ωB97M-V/SMD//B3LYP-D4 run on reaction of the OH⁻ anion with Sc(OH)2(H2O)–OSc(OH)2(H2O) (model compound for Sc2O3) that cleaves the Sc–O linkage in water, reactants plus 3 explicit H2O, etchant conc. 1 M, hydrolysis route (remark: this method missed its lab check; includes the metal's uptake of water; the metal may hold too few waters; forms with a further bridge, which can be much lower, were left out) finished: E_el(reactant complex) − E_el(separated reactants) = -185.9 kJ mol⁻¹, transition-state electronic energy for Sc–O bond cleavage relative to separated reactants = -141.3 kJ mol⁻¹, electronic energy of the post-reaction complex with respect to the separated reactants = -145.6 kJ mol⁻¹
ωB97M-V/SMD//B3LYP-D4 run on cleavage of the Ge–Si bond by HF in water for the GeF3-SiH3 cluster model of SiGe, 1 M etchant, 3 more waters treated explicitly, associative channel (remark: this method missed its lab check) finished: E_el(reactant complex) − E_el(separated reactants) = -34.5 kJ mol⁻¹, ΔE_elec of TS1 (Ge–F formation, H transfer) vs. separated reactants = -32.5 kJ mol⁻¹, electronic energy of the adduct intermediate relative to the separated reactants = -50.7 kJ mol⁻¹, electronic energy of the second transition state relative to the separated reactants (Ge-O forms, Ge-Si breaks and H transfer) = 123.9 kJ/mol, electronic energy of the post-reaction complex with respect to the separated reactants = -83.4 kJ mol⁻¹
ωB97M-V/SMD//B3LYP-D4 run on the aqueous cleavage of the Ge-F bond of Ge(OH)3-F by acid hydrolysis with H3O⁺, 3 further explicit waters, etchant at 1 mol/L, associative path (remark: this method missed its lab check; probably too high, as the hydronium must stay beside the bond) finished: E_el(reactant complex) − E_el(separated reactants) = -39.6 kJ mol⁻¹, ΔE‡_el (separated reactants → TS1, Ge-O bond formation) = -30.2 kJ mol⁻¹, electronic energy of the adduct intermediate relative to the separated reactants = -48.9 kJ mol⁻¹, electronic energy at the second saddle point (breaking Ge···F bond, 2 transfers of H) with the separated reactants taken as zero = 4.4 kJ mol⁻¹, electronic energy of the post-reaction complex with respect to the separated reactants = -18.3 kJ mol⁻¹
ωB97M-V/SMD//B3LYP-D4 run on the aqueous cleavage of the Ge-Si bond of GeH2(SiH3)-SiH3 (a cluster model of SiGe) by water (helped by ethylenediamine), 3 further explicit waters, etchant at 1 mol/L, direct path with no adduct (remark: this method missed its lab check) finished: E_el(reactant complex) − E_el(separated reactants) = -28.6 kJ mol⁻¹, electronic energy of the reaction intermediate (bond broken, new group bound to the centre) relative to the isolated reactants = 79.5 kJ mol⁻¹, relative electronic energy of TS2 (H transfer, separated reactants as zero) = 101.5 kJ mol⁻¹, electronic energy of the post-reaction complex with respect to the separated reactants = -12.3 kJ mol⁻¹
ωB97M-V/SMD//B3LYP-D4 run on SiHF-Si + F⁻ reaction in water (Si–Si cleavage, (100)-like edge of the H-capped Si10 cage), 1 M etchant, 3 more waters treated explicitly, associative channel (remark: this method missed its lab check) finished: E_el(reactant complex) − E_el(separated reactants) = -26.0 kJ mol⁻¹, electronic energy of INT1 (adduct) relative to the isolated reactants = -72.6 kJ mol⁻¹, E_elec rel. to isolated reactants (2nd intermediate, bond broken, new group on centre) = -27.0 kJ mol⁻¹, third-transition-state electronic energy ΔE measured from the isolated reactants (Si–O bond making) = -24.5 kJ mol⁻¹, electronic energy of the third intermediate relative to the separated reactants (with the bond broken and a new group on the center) = -30.9 kJ/mol, electronic energy of the fourth transition state (hydrogen transfer) relative to the isolated reactants = -14.5 kJ mol⁻¹
ωB97M-V/SMD//B3LYP-D4 run on the aqueous cleavage of the Ge-Si bond of Ge(SiH3)(OH)2-SiH3 (a cluster model of SiGe) by NH2O⁻, 3 further explicit waters, etchant at 1 mol/L, associative path (remark: this method missed its lab check) finished: E_el(reactant complex) − E_el(separated reactants) = -66.0 kJ mol⁻¹, ΔE_elec of TS1 (Ge–O formation, H transfer) vs. separated reactants = -40.1 kJ mol⁻¹, electronic energy of INT1 (adduct) relative to the isolated reactants = -65.5 kJ mol⁻¹, electronic energy of the second saddle point (Ge-Si breaking) relative to the separated-reactant asymptote = 6.6 kJ mol⁻¹, E_elec rel. to isolated reactants (2nd intermediate, bond broken, new group on centre) = 0.1 kJ mol⁻¹, electronic energy of TS3 (H transfer) relative to the separated reactants = 22.2 kJ mol⁻¹
ωB97M-V/SMD//B3LYP-D4 run on [In(OH)3-OSi(OH)3]⁻ + HF2⁻ reaction (In–O bond cleavage, aqueous, cluster model of In silicate), 3 additional explicit waters, etchant concentration 1 mol/L, via initial coordination of the entering group to the metal (remark: this method missed its lab check; continuum solvation is poor at so high a charge; includes the metal's uptake of water; the metal may hold too few waters; forms with a further bridge, which can be much lower, were left out) finished: E_el(reactant complex) − E_el(separated reactants) = -91.2 kJ mol⁻¹, ΔE‡_el (separated reactants → TS1, In-F bond formation) = -81.0 kJ mol⁻¹, electronic energy of INT1 (scissile bond intact, new group other than water bound to the metal) relative to the isolated reactants = -103.3 kJ mol⁻¹, E_elec of the In–F bond-forming transition state TS2 relative to the sum of the isolated reactant energies = -101.6 kJ mol⁻¹, ΔE_elec (separated reactants → Int2, bond intact, new metal-bound group other than H2O) = -115.1 kJ mol⁻¹, electronic energy of TS3 (2 H transfers) relative to the separated reactants = -72.8 kJ mol⁻¹
ωB97M-V/SMD//B3LYP-D4 run on H3O⁺-mediated hydrolysis of the Si–C bond of the SiC or SiCO model cluster Si(OH)3-CH2SiH3 in water, reactants plus 3 explicit H2O, etchant conc. 1 M, dissociative mechanism (remark: this method missed its lab check; probably too high, as the hydronium must stay beside the bond) finished: E_el(reactant complex) − E_el(separated reactants) = -40.6 kJ mol⁻¹, electronic energy of the first transition state relative to the separated reactants (H transfer) = 99.8 kJ/mol, electronic energy of the first intermediate relative to the separated reactants (with the bond whole) = 80.6 kJ/mol, electronic energy ΔE_el of the second TS (H transfer with rupture of the Si–C bond) referenced to the infinitely separated reactants = 93.1 kJ mol⁻¹, electronic energy of the second intermediate relative to the separated reactants (with the bond broken and nothing in its place) = 71.9 kJ/mol, electronic energy of TS3 (H transfer) relative to the separated reactants = 73.3 kJ mol⁻¹
ωB97M-V/SMD//B3LYP-D4 run on aqueous reaction Si(CH3)2(OH)-OSiH3 + H2O (Si–O cleavage, low-k organosilicate cluster model), pure water, 3 explicit water molecules added, via the associative pathway (remark: this method missed its lab check) finished: E_el(reactant complex) − E_el(separated reactants) = -33.5 kJ mol⁻¹, electronic energy of the first transition state (Si–O bond formation with 2 hydrogen transfers) with respect to the isolated reactants = 74.3 kJ mol⁻¹, electronic energy of the adduct intermediate relative to the separated reactants = 69.5 kJ mol⁻¹, electronic energy at the second saddle point (breaking Si···O bond, 2 transfers of H) with the separated reactants taken as zero = 77.3 kJ mol⁻¹, electronic energy of the post-reaction complex with respect to the separated reactants = -21.2 kJ mol⁻¹
ωB97M-V/SMD//B3LYP-D4 run on F⁻-assisted hydrolysis of the Si–N bond in the silicon nitride cluster model Si(NH2)2F-NHSiH3 in aqueous solution, 1 M etchant, 3 more waters treated explicitly, associative channel (remark: this method missed its lab check) finished: E_el(reactant complex) − E_el(separated reactants) = -46.1 kJ mol⁻¹, ΔE_elec of TS1 (Si–O formation, H transfer) vs. separated reactants = -12.1 kJ mol⁻¹, electronic energy of INT1 (adduct) relative to the isolated reactants = -28.2 kJ mol⁻¹, E_el(TS2, 2 H transfers) − E_el(separated reactants) = -14.2 kJ mol⁻¹, ΔE_el(separated reactants → adduct IM2) = -97.2 kJ mol⁻¹, electronic energy of TS3 (2 H transfers) relative to the separated reactants = -17.5 kJ mol⁻¹
ωB97M-V/SMD//B3LYP-D4 run on the aqueous cleavage of the Hf-N bond of Hf(OH)3-NH2 (a cluster model of the oxidised surface of a nitride of Hf) by HF, 3 further explicit waters, etchant at 1 mol/L, a path on which the metal first binds the new group (remark: this method missed its lab check; includes the metal's uptake of water; the metal may hold too few waters) finished: E_el(reactant complex) − E_el(separated reactants) = -193.1 kJ mol⁻¹, ΔE‡_el (separated reactants → TS1, Hf-F bond formation) = -164.7 kJ mol⁻¹, electronic energy of the pre-cleavage intermediate bearing a new non-water ligand on the metal, referenced to the free reactants = -227.7 kJ mol⁻¹, electronic energy of the second saddle point (Hf-N breaking) relative to the separated-reactant asymptote = -171.8 kJ mol⁻¹, electronic energy of the post-reaction complex with respect to the separated reactants = -222.7 kJ mol⁻¹
ωB97M-V/SMD//B3LYP-D4 run on acid hydrolysis of the Sc–O bond in the Sc2O3 cluster model Sc(OH)2(H2O)-OSc(OH)2(H2O) by aqueous H3O⁺, reactants plus 3 explicit H2O, etchant conc. 1 M, hydrolysis route (remark: this method missed its lab check; includes the metal's uptake of water; the metal may hold too few waters; forms with a further bridge, which can be much lower, were left out) finished: E_el(reactant complex) − E_el(separated reactants) = -202.8 kJ mol⁻¹, transition-state electronic energy for Sc–O bond cleavage relative to separated reactants = -157.5 kJ mol⁻¹, electronic energy of the post-reaction complex with respect to the separated reactants = -158.1 kJ mol⁻¹
ωB97M-V/SMD//B3LYP-D4 run on aqueous reaction of H3PO4 with [In(OH)3-NH2]⁻, a cluster representing InN in base, to break the In-N bond, 3 additional explicit waters, etchant concentration 1 mol/L, via initial coordination of the entering group to the metal (remark: this method missed its lab check; includes the metal's uptake of water; the metal may hold too few waters) finished: E_el(reactant complex) − E_el(separated reactants) = -202.1 kJ mol⁻¹, ΔE‡_el (separated reactants → TS1, In-O bond formation) = -193.1 kJ mol⁻¹, electronic energy of the pre-cleavage intermediate bearing a new non-water ligand on the metal, referenced to the free reactants = -228.2 kJ mol⁻¹, electronic energy of the second saddle point (In-N breaking) relative to the separated-reactant asymptote = -174.5 kJ mol⁻¹, electronic energy of the post-reaction complex with respect to the separated reactants = -198.2 kJ mol⁻¹
ωB97M-V/SMD//B3LYP-D4 run on reaction of the OH⁻ anion with Si(OSiH3)(OH)F–OSiH3 (model compound for SiO2) that cleaves the Si–O linkage in water, 1 M etchant, 3 more waters treated explicitly, associative channel (remark: this method missed its lab check) finished: E_el(reactant complex) − E_el(separated reactants) = -99.2 kJ mol⁻¹, ΔE‡_el (separated reactants → TS1, Si-O bond formation) = -48.8 kJ mol⁻¹, electronic energy of the adduct intermediate relative to the separated reactants = -115.2 kJ mol⁻¹, electronic energy of the second saddle point (Si-O breaking) relative to the separated-reactant asymptote = -73.6 kJ mol⁻¹, electronic energy of the post-reaction complex with respect to the separated reactants = -97.6 kJ mol⁻¹
ωB97M-V/SMD//B3LYP-D4 run on cleavage of the Si–Ge bond by aqueous F⁻ in the SiH(GeH3)(SiH3)-GeH3 cluster model of SiGe, 1 M etchant, 3 more waters treated explicitly, associative channel (remark: this method missed its lab check) finished: E_el(reactant complex) − E_el(separated reactants) = -24.0 kJ mol⁻¹, ΔE‡_el (separated reactants → TS1, Si-F bond formation) = -9.7 kJ mol⁻¹, electronic energy of INT1 (adduct) relative to the isolated reactants = -14.5 kJ mol⁻¹, E_elec rel. to isolated reactants (2nd intermediate, bond broken, new group on centre) = 14.8 kJ mol⁻¹, electronic energy of the third transition state relative to the separated reactants (Si-O forms and H transfer) = 44.5 kJ/mol, electronic energy of the post-reaction complex with respect to the separated reactants = -68.2 kJ mol⁻¹
ωB97M-V/SMD//B3LYP-D4 run on reaction of the OH⁻ anion with GaCl2(H2O)–SbH2 (model compound for GaSb) that cleaves the Ga–Sb linkage in water, reactants plus 3 explicit H2O, etchant conc. 1 M, hydrolysis route (remark: this method missed its lab check; includes the metal's uptake of water; the metal may hold too few waters) finished: E_el(reactant complex) − E_el(separated reactants) = -134.3 kJ mol⁻¹, electronic energy of the transition state relative to the separated reactants (Ga-O forms, Ga-Sb breaks and 2 H transfers) = 46.8 kJ/mol, electronic energy of the post-reaction complex with respect to the separated reactants = -108.5 kJ mol⁻¹
ωB97M-V/SMD//B3LYP-D4 run on cleavage of the Si–O bond by H2SO4 in water for the Si(OH)3-OSiH3 cluster model of SiO2, associative route in 1 M pre-associated etchant with 3 extra explicit solvent waters (remark: this method missed its lab check) finished: E_el(reactant complex) − E_el(separated reactants) = -53.9 kJ mol⁻¹, electronic energy of the first transition state (Si–O bond formation with 2 hydrogen transfers) with respect to the isolated reactants = -3.6 kJ mol⁻¹, electronic energy of the adduct intermediate relative to the separated reactants = -18.2 kJ mol⁻¹, electronic energy of the second saddle point (Si-O breaking) relative to the separated-reactant asymptote = -4.6 kJ mol⁻¹, electronic energy of the post-reaction complex with respect to the separated reactants = -29.6 kJ mol⁻¹
ωB97M-V/SMD//B3LYP-D4 run on hydrolytic cleavage of the Ge-Ge bond of GeH2(GeH3)-GeH3 in liquid water (cluster model for Ge), +3 explicit H2O, pure H2O, direct, no adduct (remark: this method missed its lab check) finished: E_el(reactant complex) − E_el(separated reactants) = -25.8 kJ mol⁻¹, electronic energy of the reaction intermediate (bond broken, new group bound to the centre) relative to the isolated reactants = 119.7 kJ mol⁻¹, relative electronic energy of TS2 (H transfer, separated reactants as zero) = 122.0 kJ mol⁻¹, electronic energy of the post-reaction complex with respect to the separated reactants = 2.0 kJ mol⁻¹
ωB97M-V/SMD//B3LYP-D4 run on Cl2-induced Ge–Ge bond oxidation in a Ge(GeH3)(OH)2-GeH3 cluster modeling elemental Ge under aqueous conditions, concerted oxidation with 3 additional explicit waters, etchant concentration 1 mol L⁻¹ (remark: this method missed its lab check) finished: E_el(reactant complex) − E_el(separated reactants) = -41.7 kJ mol⁻¹, electronic energy of the transition state relative to the separated reactants (2 Ge-Cl bonds form, Ge-Ge breaks and Cl-Cl breaks) = 18.8 kJ/mol, electronic energy of the post-reaction complex with respect to the separated reactants = -368.8 kJ mol⁻¹
ωB97M-V/SMD//B3LYP-D4 run on oxidation of the Si–Ge bond in the SiGe cluster model Si(OH)3-GeH3 by HO2⁻ in water, 3 additional explicit water molecules, 1 M etchant, stepwise oxidation (remark: this method missed its lab check) finished: E_el(reactant complex) − E_el(separated reactants) = -79.5 kJ mol⁻¹, ΔE‡_el (separated reactants → TS1, Si-O bond formation) = -54.3 kJ mol⁻¹, electronic energy of the adduct intermediate relative to the separated reactants = -74.5 kJ mol⁻¹, electronic energy of the second transition state relative to the separated reactants (Ge-O forms, Si-Ge breaks, O-O breaks and H transfer) = -47.6 kJ/mol, electronic energy of the post-reaction complex with respect to the separated reactants = -547.8 kJ mol⁻¹
ωB97M-V/SMD//B3LYP-D4 run on reaction of the HF2⁻ anion with GeH(GeH3)2–SiH3 (model compound for SiGe) that cleaves the Ge–Si linkage in water, 3 extra explicit H2O, [etchant] = 1 M, direct route, no adduct (remark: this method missed its lab check) finished: E_el(reactant complex) − E_el(separated reactants) = -24.8 kJ mol⁻¹, electronic energy of the reaction intermediate (bond broken, new group bound to the centre) relative to the isolated reactants = 120.3 kJ mol⁻¹, electronic energy of the second transition state relative to the separated reactants (Ge-O forms and 2 H transfers) = 136.1 kJ/mol, electronic energy of the post-reaction complex with respect to the separated reactants = -26.3 kJ mol⁻¹
ωB97M-V/SMD//B3LYP-D4 run on the aqueous cleavage of the Si-N bond of SiH2(NH2)-NHSiH3 (a cluster model of hydrogen-rich nitride or polysilazane) by HF with H3O⁺, 3 further explicit waters, etchant at 1 mol/L, its parts already together, associative path (remark: this method missed its lab check) finished: E_el(reactant complex) − E_el(separated reactants) = -84.3 kJ mol⁻¹, electronic energy of INT1 (adduct) relative to the isolated reactants = -100.6 kJ mol⁻¹, E_el(TS2, 4 H transfers) − E_el(separated reactants) = -70.1 kJ mol⁻¹, ΔE_el(separated reactants → adduct IM2) = -139.8 kJ mol⁻¹, electronic energy of the third transition state relative to the separated reactants (Si-F forms and H transfer) = -105.0 kJ/mol, electronic energy of the third intermediate (an adduct) with respect to the isolated reactants = -151.1 kJ mol⁻¹
ωB97M-V/SMD//B3LYP-D4 run on aqueous-phase Si–H scission of SiH2F-H by the OH⁻ ion, 1 M etchant, 3 more waters treated explicitly, associative channel (remark: this method missed its lab check) finished: E_el(reactant complex) − E_el(separated reactants) = -15.0 kJ mol⁻¹, electronic energy of the adduct intermediate relative to the separated reactants = -87.7 kJ mol⁻¹, electronic energy of the second transition state relative to the separated reactants (Si-H breaks and 2 H transfers) = -19.7 kJ/mol, electronic energy of the post-reaction complex with respect to the separated reactants = -137.0 kJ mol⁻¹
ωB97M-V/SMD//B3LYP-D4 run on aqueous cleavage of the Si-N bond of Si(OH)2-NH in the ring Si(OH)2NH(SiH2NH) (a cluster model of silicon nitride) by HF with H3O⁺, associative route in 1 M pre-associated etchant with 3 extra explicit solvent waters (remark: this method missed its lab check) finished: E_el(reactant complex) − E_el(separated reactants) = -85.8 kJ mol⁻¹, electronic energy of the first transition state (Si–F bond formation with 2 hydrogen transfers) with respect to the isolated reactants = -84.9 kJ mol⁻¹, electronic energy of the adduct intermediate relative to the separated reactants = -162.2 kJ mol⁻¹, electronic energy of the second saddle point (Si-N breaking) relative to the separated-reactant asymptote = -151.9 kJ mol⁻¹, electronic energy of the post-reaction complex with respect to the separated reactants = -219.3 kJ mol⁻¹